Simulation summary

Mg6BiSbN in F-43m, +3% biaxial strain in the (001) plane, other dimensions held | SG4 | density of states within about 0.2 eV of the Fermi level 0.367 states/eV per atom | energy relative to the unstrained cell 11.42 meV/atom | mean in-plane stress, positive in tension 2.947 GPa
tetragonal SrMg₄Ge₃ in No. 123 | HSE06 (remark: without LO-TO splitting) | highest zone-center phonon 314 cm⁻¹